* AuAlS2 (space group No. 13), (110)-oriented surface, 9.4-Å-thick slab: HSE06 E_vac − E_VBM 6.38 eV
* TiW2NbO8 (space group Cmm2), (010) surface, 3.4 Å film: r²SCAN E_surf 1.30 J/m^2
* CdHg4S2Se3 (space group No. 119), (100)-oriented surface, 4.3-Å-thick slab: PET-OMat-S (machine-learned potential) E_surf 0.12 J/m^2
* Zr2Ti2CrN5 (space group I4mm), neutral Zr vacancy (site 2 of 2), 50-atom cell, from the pure elements: MACE-MPA-0 (machine-learned potential) (remark: not the ground state) ΔE_f 2.83 eV
* Co5Pt6Cu (space group No. 65), (010)-oriented surface, 11.4-Å-thick slab: r²SCAN near-Fermi-level density of states (DOS, window half-width ≈ 0.2 eV) 0.770 states/eV per atom, spin polarisation of the electronic states near the Fermi level -59.28 %, maximum atom-resolved spin moment 2.276 μ_B
* V2MoGe6 (space group C222), (001) surface, 19.7 Å film: PBEsol E_surf 1.64 J/m^2
* Pd2AuSe3 (space group No. 164), Sb substitutional on Au, 1 of 6 replaced: r²SCAN+SOC near-Fermi-level density of states (DOS, window half-width ≈ 0.4 eV) 0.258 states/eV per atom
* MoNi2 (space group No. 63), (001)-oriented surface, 10.4-Å-thick slab: PBEsol E_surf 2.56 J/m^2